Calculated properties

LAK on r2SCAN geometries gives an O atom (bonded to 4 In; 2.89 Å from the defect) at an O vacancy holding one H (charge +1; as H on metal; the missing O was bonded to 1 In and 2 Zn; nearest metals Zn at 1.9 Å, In at 1.9 Å, Zn at 2.4 Å, In at 3.4 Å and In at 3.5 Å) in amorphous In-Zn oxide (In:Zn = 2:1) (remark: such values missed their lab check; a learned potential made the glass) a ¹⁷O quadrupole coupling C_Q (eQV_zz/h) of 1.00 MHz.